compound	space group	system	theory	remark	result
first transition state in the aqueous cleavage of the In-O bond of In(OH)2(H2O)-OSn(OH)3 (a cluster model of an oxide of In, Ga, Zn or Sn, such as IGZO or ITO) by oxalic acid	-	3 further explicit waters, etchant at 1 mol/L, a path on which the metal first binds the new group; at this point: In-O forms	ωB97M-V/SMD//B3LYP-D4	-	Wiberg bond index (WBI) for the incipient In–O bond 0.09
fragmentation of adsorbed Si₂H₆ into adsorbed SiH₃SiH₂ and one hydrogen adatom on the Si-terminated (112) face of tetragonal WSi₂ with silicon predeposited at an areal density of 9.6 atoms/nm²	-	1.24 nm² cell	harmonic transition-state theory on optB88-vdW//rev-vdW-DF2	the same calculation in rev-vdW-DF2 missed its lab check on clean surfaces' barriers; the surface itself rearranges	log10(kf/s⁻¹) at 200 °C 6.7; log10(kf/s⁻¹) at 300 °C 7.5; log10(kf/s⁻¹) at 400 °C 8.1; log10 of the reverse rate coefficient in s⁻¹ per surface site at 300 °C, for unit coverages of the reacting species 2.9; log10 of the reaction probability per gas-surface collision at 300 °C -1.8
cleavage of the Si–N bond by aqueous OH⁻ in the Si(OH)₃-N(CH₃)SiH₃ cluster model of SiCN	-	3 further explicit waters, etchant at 1 mol/L, associative path	r2SCAN-D4/SMD//B3LYP-D4	this method missed its lab check	ΔGRC relative to isolated reactants (T = 25 °C) -19.5 kJ mol⁻¹; ΔG‡(TS1) vs. separated reactants (Si–O formation, 25 °C) 43.1 kJ mol⁻¹; G(first intermediate, adduct) − G(separated reactants) at 25 °C 21.7 kJ mol⁻¹; relative Gibbs energy of TS2 (hydrogen transfer, 25 °C, separated reactants as zero) 32.9 kJ mol⁻¹; free energy of intermediate 2 (an adduct) with respect to the isolated reactants at 25 °C 18.4 kJ mol⁻¹; free energy of the third transition state (Si-N bond breaking) with respect to the isolated reactants at 25 °C 26.7 kJ mol⁻¹
H-passivated Si₀.₅Ge₀.₅(100)-2×1 surface with one H atom per dimer atom	-	band of the bend of GeH bonded to Ge and two Si (2 modes per cell) at the reacting site after the step Si-H* + Hf(NEtMe)4 → Si-Hf(NEtMe)3* + HNEtMe, 1.2 nm² cell	r2SCAN+rVV10	one random arrangement of the alloy; the product may have lower forms	intensity-weighted centroid of the harmonic frequencies 566 cm-1; ν̃_harm with H replaced by ²H 403 cm-1
diffusion of the Al self-interstitial along the coincidence interface of IrAl(110) with O-terminated α-quartz SiO2(0001)	-	matched at 10:6 surface cells, rotated by 0°, SiO2 strained by 1.4% and -0.6%	r²SCAN	this method missed its lab check; an idealized interface	segregation energy of the defect from the IrAl lattice interior (negative = trapped at the boundary) -10.54 eV
Sc-doped tetragonal (P42/nmc) HfO₂ with Sc on 6.25% of cation sites and compensating vacancies on 1.56% of O sites	-	clamped to the polar phase's (111) plane at +3% biaxial strain, in its own lowest orientation, one quasi-random Hf30Sc2O63 cell	LDA	the same calculation in r2SCAN+rVV10 missed its lab check; the tetragonal cell is distorted, and is tetragonal only on average	ΔE relative to the polar Pca2_1 film -1.2 meV per formula unit
Ni₂Si	No. 62	one added atom of rhodium, having taken the site of one Ni, which it pushed off	r²SCAN	-	Bader charge on Rh -0.59 e; magnetic moment on the Rh atom 0 μ_B; relaxation volume 21.5 Å3; nearest Rh–Si separation 2.37 angstrom; nearest Rh–Ni separation 2.65 angstrom
bare monoclinic-phase ZrO₂ (1̄11) substrate	-	surface Zr atom (bonded to 6 O, and to N of the adsorbate; 1.0 Å below the adsorbate-free surface's top heavy atom; one of 3 alike) beside intact adsorbed ZrCp(NMe2)3, coverage 0.75 per nm²	PBEsol ΔSCF on r2SCAN+rVV10 geometries	its lab check passed, but had no case like this; less sure for a transition metal in a compound	Zr 3d5/2 core-level shift with respect to the substrate line -0.04 eV